First-principles data

Calculations on the 193Ir Mössbauer spectrum of Zr2IrPdCu2Al2 [P-4m2] with r2SCAN yield an Ir Mössbauer ΔEQ of 0.49 mm/s, a Vzz(Ir) of 3.16 ×10²¹ V/m² and a (Vxx − Vyy)/Vzz at the Ir site of 0.00. Calculations on the 197Au Mössbauer spectrum of AuZn2Sn [Cm] with r2SCAN yield an Au Mössbauer ΔEQ of -1.44 mm/s, a Vzz(Au) of -12.1 ×10²¹ V/m² and a (Vxx − Vyy)/Vzz at the Au site of 0.88. Calculations on the 197Au Mössbauer spectrum of Ag7Au3Zn [P3m1] with r2SCAN yield an Au Mössbauer ΔEQ of -1.45 mm/s, a Vzz(Au) of -12.3 ×10²¹ V/m² and a (Vxx − Vyy)/Vzz at the Au site of 0.83. Calculations on the 193Ir Mössbauer spectrum of MnIr2Zn [Fm-3m] with r2SCAN yield an Ir Mössbauer ΔEQ of 0.17 mm/s, a Vzz(Ir) of 1.13 ×10²¹ V/m² and a (Vxx − Vyy)/Vzz at the Ir site of 0.00. With r2SCAN+rVV10, we obtain for the 197Au Mössbauer spectrum of Na2AuAsI6 [R3] an Au Mössbauer ΔEQ of 4.31 mm/s, a Vzz(Au) of 40.6 ×10²¹ V/m² and a (Vxx − Vyy)/Vzz at the Au site of 0.00. With r2SCAN+rVV10, we obtain for the 197Au Mössbauer spectrum of SrLaAuSeS2 [Cmcm] an Au Mössbauer ΔEQ of 1.60 mm/s, a Vzz(Au) of 13.5 ×10²¹ V/m² and a (Vxx − Vyy)/Vzz at the Au site of 0.87. Calculations on the 197Au Mössbauer spectrum of LaNiAuAl5 [Imm2] with r2SCAN yield an Au Mössbauer ΔEQ of 0.48 mm/s, a Vzz(Au) of 4.49 ×10²¹ V/m² and a (Vxx − Vyy)/Vzz at the Au site of 0.14. With r2SCAN, we obtain for the 197Au Mössbauer spectrum of Y4AuGaO [Cmcm] an Au Mössbauer ΔEQ of 5.49 mm/s, a Vzz(Au) of 51.7 ×10²¹ V/m² and a (Vxx − Vyy)/Vzz at the Au site of 0.04. With r2SCAN, we obtain for the 193Ir Mössbauer spectrum of SrIr2Si2 [Fddd] an Ir Mössbauer ΔEQ of -1.29 mm/s, a Vzz(Ir) of -8.10 ×10²¹ V/m² and a (Vxx − Vyy)/Vzz at the Ir site of 0.43. Calculations on the 197Au Mössbauer spectrum of Y3MgAgAu2Ga2 [Amm2] with r2SCAN yield an Au Mössbauer ΔEQ of 2.41 mm/s, a Vzz(Au) of 22.3 ×10²¹ V/m² and a (Vxx − Vyy)/Vzz at the Au site of 0.35. With r2SCAN, we obtain for the 193Ir Mössbauer spectrum of Co5Ni6Ir [Immm] an Ir Mössbauer ΔEQ of -0.79 mm/s, a Vzz(Ir) of -5.05 ×10²¹ V/m² and a (Vxx − Vyy)/Vzz at the Ir site of 0.29. Calculations on the 193Ir Mössbauer spectrum of Mg8Ir2Ag [C2/m] with r2SCAN yield an Ir Mössbauer ΔEQ of -0.75 mm/s, a Vzz(Ir) of -4.87 ×10²¹ V/m² and a (Vxx − Vyy)/Vzz at the Ir site of 0.11. With r2SCAN+rVV10, we obtain for the 197Au Mössbauer spectrum of NaAuNpSe3 [Cmcm] an Au Mössbauer ΔEQ of -1.12 mm/s, a Vzz(Au) of -10.3 ×10²¹ V/m² and a (Vxx − Vyy)/Vzz at the Au site of 0.33. Calculations on the 197Au Mössbauer spectrum of TiNb2Au [P4/mmm] with r2SCAN yield an Au Mössbauer ΔEQ of -0.52 mm/s, a Vzz(Au) of -4.93 ×10²¹ V/m² and a (Vxx − Vyy)/Vzz at the Au site of 0.00. Calculations on the 193Ir Mössbauer spectrum of Y6IrTe5 [C2/m] with r2SCAN+rVV10 yield an Ir Mössbauer ΔEQ of 1.93 mm/s, a Vzz(Ir) of 12.5 ×10²¹ V/m² and a (Vxx − Vyy)/Vzz at the Ir site of 0.04. Calculations on the 197Au Mössbauer spectrum of Hf2ZrIrAu2Al3 [Amm2] with r2SCAN yield an Au Mössbauer ΔEQ of -1.17 mm/s, a Vzz(Au) of -10.9 ×10²¹ V/m² and a (Vxx − Vyy)/Vzz at the Au site of 0.24. Calculations on the 193Ir Mössbauer spectrum of LaNiIrO6 [P312] with r2SCAN yield an Ir Mössbauer ΔEQ of -1.29 mm/s, a Vzz(Ir) of -7.85 ×10²¹ V/m² and a (Vxx − Vyy)/Vzz at the Ir site of 0.65. Calculations on the 197Au Mössbauer spectrum of CeAuZn [Pnma] with r2SCAN yield an Au Mössbauer ΔEQ of 3.69 mm/s, a Vzz(Au) of 34.8 ×10²¹ V/m² and a (Vxx − Vyy)/Vzz at the Au site of 0.01. With r2SCAN, we obtain for the 197Au Mössbauer spectrum of CsAuI4O12 [P-1] an Au Mössbauer ΔEQ of -0.45 mm/s, a Vzz(Au) of -3.94 ×10²¹ V/m² and a (Vxx − Vyy)/Vzz at the Au site of 0.63. Calculations on the 197Au Mössbauer spectrum of CsAuS2 [P4/mbm] with r2SCAN+rVV10 yield an Au Mössbauer ΔEQ of 2.41 mm/s, a Vzz(Au) of 21.5 ×10²¹ V/m² and a (Vxx − Vyy)/Vzz at the Au site of 0.61. With r2SCAN, we obtain for the 193Ir Mössbauer spectrum of Rh2IrZn [Cm] an Ir Mössbauer ΔEQ of -1.01 mm/s, a Vzz(Ir) of -6.27 ×10²¹ V/m² and a (Vxx − Vyy)/Vzz at the Ir site of 0.52. With r2SCAN, we obtain for the 193Ir Mössbauer spectrum of Ti4Rh3Ir [P4/mmm] an Ir Mössbauer ΔEQ of 0.04 mm/s. Calculations on the 193Ir Mössbauer spectrum of Ni5IrGa6 [C2/m] with r2SCAN yield an Ir Mössbauer ΔEQ of 0.17 mm/s, a Vzz(Ir) of 1.09 ×10²¹ V/m² and a (Vxx − Vyy)/Vzz at the Ir site of 0.34. With r2SCAN, we obtain for the 197Au Mössbauer spectrum of Ca2Au3In6 [P-62m] an Au Mössbauer ΔEQ of 1.30 mm/s, a Vzz(Au) of 10.7 ×10²¹ V/m² and a (Vxx − Vyy)/Vzz at the Au site of 0.96.